SbSc2Se (R-3m), temperature: 1300, phases: crystal | r2SCAN | volume of the crystal at 1300 K, by ab initio dynamics 24.24 Å³ per atom